Within r2SCAN, a-InGaZnO$_{4}$ (cooled at 270 K/ps) with interstitial O (at a site where it rests at charge 0 as a peroxide ion, with O bonded to Ga at 1.95 Å, Zn at 2.02 Å, and O bonded to Zn at 1.95 Å, In at 2.15 Å) (remark: a learned potential made the glass; not checked against measurements, and a related check on crystals missed; one site in one model) is found to have a (0/2−) level relative to the valence band maximum of 0.54 eV.
OH adsorbed on amorphous SiO2 with 2.1 OSiMe3 and 2.1 OH per nm² (coverage 0.69 per nm², intact) was studied in r2SCAN+rVV10 (remark: distant slab atoms move, so it may depend on the cell's size; one small patch, and a learned potential made the glass; the surface is metastable, as it has a lower form), where its d$_{min}$(O_ads-Si_surf) equals 1.65 angstrom and its largest O-H bond length change upon adsorption equals -0.012 angstrom.
Within optB88-vdW//r2SCAN+rVV10, the reaction RuCp2 → C10H9Ru* + H* (by C-H scission, on the surface's metal atoms; RuCp2 = bis(cyclopentadienyl)ruthenium) on Ru(0001)-(2×2)-O (0.25 ML, hcp sites) (1.01 nm² cell) (remark: r2SCAN+rVV10 missed its lab check on barriers) is found to have a barrier height measured from the adsorbed state of 0.42 eV and a transition-state energy relative to the separated reactants of -0.54 eV.
NMe3 adsorbed on amorphous Al2O3 with 7.2 OH per nm² (coverage 0.90 per nm², intact) was studied in HSE06-D3//r2SCAN+rVV10 (remark: not checked against measurements; one small patch, and a learned potential made the glass; the surface is metastable, as it has a lower form), where its adsorbate binding energy E$_{b}$ (more negative = stronger binding) equals -1.35 eV.
Au replacing Hf (AuHf) in monoclinic HfO$_{2}$ (net spin 0 μB at charge -3 and 1 μB at charge -4) was studied in DD-r2SCAN + one-dimensional multiphonon theory with HSE06 coupling (remark: it has rearranged away from the named sites; one charge is never the lowest (negative U); the repulsion is overstated; such values missed their lab check badly, and real capture can be far faster), where its direct nonradiative multiphonon electron capture cross section at T = 300 K, initial charge state -3 equals 1.4e-22 cm².
Within PBEsol, the band of the Si-H stretch of SiH bonded to three Si (8 modes per cell) on H–Si(100)(2×1) with one Si–H bond per dimer atom (1.2 nm² cell) is found to have a mean bond length ⟨r⟩ of the stretching bonds of 1.506 angstrom.
The C-C pair (CS–CS) in 2H-WS$_{2}$ (2H polytype, at the measured lattice, charge -2) was studied in r2SCAN (remark: such values missed their lab check, which had only other elements), where its mean initial-state W 4f binding energy shift of 3 atoms at 1.8 Å from the defect centre, relative to the pristine crystal equals -1.42 eV and its mean initial-state S 2p binding energy shift of 11 atoms at 3.5 Å from the defect centre, relative to the pristine crystal equals -1.01 eV.
Palladium on the niobium sublattice at the γ$_{us}$ configuration for (110) slip by 1/2[1$\bar{1}$1] in cubic Nb in No. 229 was studied in r2SCAN, where its QTAIM charge of Pd in the site adjacent to the fault plane equals -1.36 e, its nearest-neighbour distance of Pd at the site closest to the fault plane equals 2.772 angstrom, its QTAIM charge of Pd at a site remote from the fault equals -1.37 e, its d$_{NN}$(Pd) far from the fault equals 2.867 angstrom and its relaxation volume Ω$_{rel}$ in the bulk-like region distant from the fault equals -4.1 Å3.